Computed values

| crystal | system | theory | remark | initial-state O 1s binding-energy shift (relative to its element's mean in the defect-free film) [eV] | initial-state O 1s binding-energy shift (relative to the same atom without the defect) [eV] |
|---|---|---|---|---|---|
| amorphous In-Zn oxide (In:Zn = 1:5) | O atom (bonded to 3 In; 2.70 Å from the defect) at interstitial H (charge +1; as a hydroxyl; nearest metals Zn at 2.4 Å, In at 2.8 Å, Zn at 2.8 Å, Zn at 2.8 Å and In at 2.9 Å) | DFT (r2SCAN) | not checked against measurements; a learned potential made the glass; includes a lasting rearrangement of the glass; without the cell's charged background, about 0.2 eV higher per unit of positive charge; with the core hole its sign may differ | -0.14 | -0.46 |
| amorphous In-Ga-Zn oxide (In:Ga:Zn = 3:1:1) | O atom (bonded to 3 In and 1 Ga; to 2 In and 1 Ga without the defect; 3.95 Å from the defect) at an O vacancy holding one H (charge -1; as H on metal; the missing O was bonded to 2 In and 2 Zn; nearest metals Zn at 2.0 Å, In at 2.3 Å, In at 2.4 Å, Ga at 2.5 Å and Zn at 2.6 Å) | DFT (r2SCAN) | not checked against measurements; a learned potential made the glass; it may ionize in a larger cell; metals trap two of the electrons, and in HSE06 such forms are almost never as stable as charge +1; without the cell's charged background, about 0.2 eV higher per unit of positive charge; with the core hole its sign may differ | -0.24 | 0.26 |
| amorphous InGaZnO4 quenched at 270 K/ps | O atom (neighbours Zn at 1.96 Å (which has 4 O), Zn at 1.97 Å (3 O), Ga at 2.11 Å (5 O), In at 2.19 Å (6 O); 3.38 Å from the defect) at an O vacancy holding one H (charge -1; as H on metal; the missing O was bonded to 1 In, 1 Ga and 2 Zn; nearest metals Ga at 1.9 Å, Zn at 2.1 Å, In at 2.3 Å, Ga at 2.4 Å and Zn at 2.5 Å) | DFT (r2SCAN) | not checked against measurements; a learned potential made the glass; metals trap two of the electrons, and in HSE06 such forms are almost never as stable as charge +1; without the cell's charged background, about 0.2 eV higher per unit of positive charge; with the core hole its sign may differ | 0.24 | 0.51 |
| amorphous Ga-Zn-O with Ga:Zn = 5:1 | O atom (bonded to 3 Ga; 2.69 Å from the defect) at an O vacancy holding one H (charge +1; as H on metal; the missing O was bonded to 2 Ga and 2 Zn; nearest metals Ga at 1.9 Å, Zn at 2.0 Å, Zn at 2.3 Å, Ga at 2.4 Å and Ga at 3.2 Å) | DFT (r2SCAN) | not checked against measurements; a learned potential made the glass; without the cell's charged background, about 0.2 eV higher per unit of positive charge; with the core hole its sign may differ | 0.41 | 0.41 |
| amorphous indium gallium zinc oxide with an atomic ratio of In:Ga:Zn = 1:1:4 | O atom (bonded to 4 Zn; 2.82 Å from the defect) at an O vacancy (charge 0; the missing O was bonded to 1 In, 1 Ga and 2 Zn; nearest metals Ga at 1.6 Å, Zn at 1.7 Å, In at 2.4 Å, Zn at 2.6 Å and Zn at 3.3 Å) | DFT (r2SCAN) | not checked against measurements; a learned potential made the glass; with the core hole its sign may differ | -0.31 | 0.19 |
| amorphous In-Ga oxide (In:Ga = 1:1) | O atom (bonded to 3 In; 3.57 Å from the defect) at an O vacancy holding one H (charge -1; as H on metal; the missing O was bonded to 3 In; nearest metals In at 1.7 Å, In at 1.9 Å, In at 2.4 Å, Ga at 3.4 Å and In at 3.4 Å) | DFT (r2SCAN) | not checked against measurements; a learned potential made the glass; metals trap two of the electrons, and in HSE06 such forms are almost never as stable as charge +1; without the cell's charged background, about 0.2 eV higher per unit of positive charge; with the core hole its sign may differ | -0.21 | -0.07 |
| amorphous In-Ga-Zn oxide (In:Ga:Zn = 1:1:2) | O atom (bonded to 1 In, 1 Ga and 1 Zn; 3.10 Å from the defect) at an O vacancy (charge +2; the missing O was bonded to 2 In and 2 Zn; nearest metals In at 2.0 Å, Zn at 2.4 Å, In at 2.5 Å, Zn at 3.2 Å and Zn at 3.3 Å) | DFT (r2SCAN) | not checked against measurements; a learned potential made the glass; includes a lasting rearrangement of the glass; without the cell's charged background, about 0.2 eV higher per unit of positive charge; with the core hole its sign may differ | -0.06 | 0.16 |
| amorphous Ga2O3 (a-Ga2O3) | O atom (bonded to 3 Ga; 2.91 Å from the defect) at interstitial H (charge -1; as a hydroxyl; nearest metals Ga at 2.4 Å, Ga at 2.5 Å, Ga at 2.5 Å, Ga at 2.6 Å and Ga at 2.9 Å) | DFT (r2SCAN) | not checked against measurements; a learned potential made the glass; metals trap two of the electrons, and in HSE06 such forms are almost never as stable as charge +1; without the cell's charged background, about 0.2 eV higher per unit of positive charge; with the core hole its sign may differ | 0.44 | -0.18 |
| amorphous In-Ga-Zn oxide (In:Ga:Zn = 2:1:1) | O atom (bonded to 1 In, 1 Ga and 1 Zn; 2.82 Å from the defect) at interstitial H (charge +1; as a hydroxyl; nearest metals Zn at 2.2 Å, Ga at 2.4 Å, Zn at 2.4 Å, In at 2.6 Å and In at 2.8 Å) | DFT (r2SCAN) | not checked against measurements; a learned potential made the glass; without the cell's charged background, about 0.2 eV higher per unit of positive charge; with the core hole its sign may differ | -0.58 | 0.04 |
| amorphous indium gallium zinc oxide with an atomic ratio of In:Ga:Zn = 3:1:2 | O atom (bonded to 1 In and 2 Ga; to 1 In and 3 Ga without the defect; 2.14 Å from the defect) at an O vacancy holding two H (charge +2; as one H on metal and a hydroxyl; the missing O was bonded to 2 In and 1 Ga; nearest metals In at 2.1 Å, In at 2.4 Å, Ga at 2.4 Å, Ga at 3.2 Å and Zn at 3.5 Å) | DFT (r2SCAN) | not checked against measurements; a learned potential made the glass; without the cell's charged background, about 0.2 eV higher per unit of positive charge; with the core hole its sign may differ | -0.06 | 0.27 |
| amorphous indium gallium zinc oxide with an atomic ratio of In:Ga:Zn = 2:1:2 | O atom (bonded to 2 In, 1 Ga and 1 Zn; 3.97 Å from the defect) at interstitial H (charge -1; as H on metal; nearest metals Ga at 1.7 Å, In at 1.9 Å, In at 3.0 Å, Ga at 3.0 Å and In at 3.2 Å) | DFT (r2SCAN) | not checked against measurements; a learned potential made the glass; usually not the lowest form at this charge; without the cell's charged background, about 0.2 eV higher per unit of positive charge; with the core hole its sign may differ | 0.11 | -0.08 |
| amorphous In-Zn oxide (In:Zn = 1:3) | O atom (bonded to 1 In and 3 Zn; 2.74 Å from the defect) at interstitial H (charge -1; as H on metal; nearest metals Zn at 1.6 Å, Zn at 1.9 Å, In at 2.7 Å, Zn at 2.9 Å and Zn at 2.9 Å) | DFT (r2SCAN) | not checked against measurements; a learned potential made the glass; usually not the lowest form at this charge; includes a lasting rearrangement of the glass; without the cell's charged background, about 0.2 eV higher per unit of positive charge; with the core hole its sign may differ | -0.08 | 0.01 |
| amorphous indium gallium zinc oxide with an atomic ratio of In:Ga:Zn = 2:1:3 | O atom (bonded to 2 In and 2 Zn; 2.43 Å from the defect) at interstitial H (charge +1; as a hydroxyl; nearest metals Zn at 2.5 Å, In at 2.7 Å, In at 2.7 Å, In at 2.7 Å and Zn at 2.9 Å) | DFT (r2SCAN) | not checked against measurements; a learned potential made the glass; includes a lasting rearrangement of the glass; without the cell's charged background, about 0.2 eV higher per unit of positive charge; with the core hole its sign may differ | -0.41 | 0.04 |
| amorphous indium gallium zinc oxide with an atomic ratio of In:Ga:Zn = 5:1:3 | O atom (bonded to 3 In; 3.47 Å from the defect) at an O vacancy (charge 0; the missing O was bonded to 3 In; nearest metals In at 2.0 Å, Zn at 2.2 Å, In at 2.4 Å, In at 2.5 Å and In at 2.9 Å) | DFT (r2SCAN) | not checked against measurements; a learned potential made the glass; the structure isn't a minimum in HSE06; it may ionize in a larger cell; with the core hole its sign may differ | -0.46 | 0.03 |
| amorphous indium gallium zinc oxide with an atomic ratio of In:Ga:Zn = 1:2:1 | O atom (bonded to 1 Ga and 3 Zn; 2.70 Å from the defect) at interstitial H (charge -1; as a hydroxyl; nearest metals Zn at 2.3 Å, Zn at 2.4 Å, Ga at 2.5 Å, In at 2.7 Å and In at 3.0 Å) | DFT (r2SCAN) | not checked against measurements; a learned potential made the glass; metals trap two of the electrons, and in HSE06 such forms are almost never as stable as charge +1; without the cell's charged background, about 0.2 eV higher per unit of positive charge; with the core hole its sign may differ | 0.37 | -0.09 |
| amorphous indium gallium zinc oxide with an atomic ratio of In:Ga:Zn = 5:1:6 | O atom (of a hydroxyl; neighbours Zn at 2.10 Å (which has 4 O), In at 2.25 Å (6 O), In at 2.32 Å (6 O); H at 0.973 Å; 0.97 Å from the defect) at interstitial H (charge +1; as a hydroxyl; nearest metals Zn at 2.3 Å, Zn at 2.5 Å, In at 2.5 Å, In at 2.7 Å and In at 2.9 Å) | DFT (r2SCAN) | not checked against measurements; a learned potential made the glass; without the cell's charged background, about 0.2 eV higher per unit of positive charge; with the core hole its sign may differ | 0.90 | 1.45 |
| amorphous In-Ga oxide (In:Ga = 3:1) | O atom (bonded to 3 In and 1 Ga; 2.93 Å from the defect) at an O vacancy (charge 0; the missing O was bonded to 1 In and 2 Ga; nearest metals Ga at 1.6 Å, Ga at 1.9 Å, In at 2.0 Å, Ga at 3.2 Å and In at 3.2 Å) | DFT (r2SCAN) | not checked against measurements; a learned potential made the glass; with the core hole its sign may differ | 0.36 | -0.09 |
| amorphous In-Ga-O with In:Ga = 1:5 | O atom (bonded to 2 In and 2 Ga; 3.28 Å from the defect) at an O vacancy holding one H (charge +1; as H on metal; the missing O was bonded to 1 In and 3 Ga; nearest metals Ga at 2.0 Å, In at 2.3 Å, Ga at 2.4 Å, Ga at 2.9 Å and In at 3.6 Å) | DFT (r2SCAN) | not checked against measurements; a learned potential made the glass; without the cell's charged background, about 0.2 eV higher per unit of positive charge; with the core hole its sign may differ | 0.33 | 0.15 |
| amorphous indium gallium zinc oxide with an atomic ratio of In:Ga:Zn = 1:4:1 | O atom (bonded to 2 Ga and 1 Zn; to 1 In, 1 Ga and 2 Zn without the defect; 3.48 Å from the defect) at an O vacancy (charge +2; the missing O was bonded to 1 In and 2 Ga; nearest metals Ga at 2.6 Å, In at 2.7 Å, Ga at 3.1 Å, Ga at 3.3 Å and Zn at 3.4 Å) | DFT (r2SCAN) | not checked against measurements; a learned potential made the glass; includes a lasting rearrangement of the glass; without the cell's charged background, about 0.2 eV higher per unit of positive charge; with the core hole its sign may differ | 0.18 | 0.09 |
| amorphous indium gallium zinc oxide with an atomic ratio of In:Ga:Zn = 2:2:1 | O atom (bonded to 2 In and 2 Ga; 3.33 Å from the defect) at interstitial H (charge +1; as a hydroxyl; nearest metals Ga at 2.4 Å, Ga at 2.4 Å, In at 2.9 Å, In at 3.1 Å and Ga at 3.1 Å) | DFT (r2SCAN) | not checked against measurements; a learned potential made the glass; without the cell's charged background, about 0.2 eV higher per unit of positive charge; with the core hole its sign may differ | 0.58 | 0.17 |
| amorphous In-Zn oxide (In:Zn = 2:1) | O atom (bonded to 3 In; 3.21 Å from the defect) at interstitial H (charge +1; as a hydroxyl; nearest metals Zn at 2.3 Å, In at 2.6 Å, In at 2.7 Å, In at 2.8 Å and In at 2.8 Å) | DFT (r2SCAN) | not checked against measurements; a learned potential made the glass; without the cell's charged background, about 0.2 eV higher per unit of positive charge; with the core hole its sign may differ | -0.46 | 0.14 |
| amorphous In2O3 (a-In2O3) | O atom (bonded to 4 In; 3.37 Å from the defect) at interstitial H (charge +1; as a hydroxyl; nearest metals In at 2.6 Å, In at 2.8 Å, In at 2.9 Å, In at 3.2 Å and In at 3.3 Å) | DFT (r2SCAN) | not checked against measurements; a learned potential made the glass; without the cell's charged background, about 0.2 eV higher per unit of positive charge; with the core hole its sign may differ | 0.40 | 0.07 |